Calculated properties

the gas-phase ligand exchange WH2Cp2 + SiH2I2 → WHCp2I + SiH3I; ωB97X-D3(BJ); W-I distance (new bond, first product) 2.77 Å; MBO of the newly formed W–I bond in product 1 0.82; q_W (Hirshfeld, product 1) 0.23 e; new Si–H bond length in the second product 1.48 Å; MBO(Si–H) for the new bond in the second product 0.95; charge on the silicon centre in the second product by Hirshfeld partitioning 0.28 e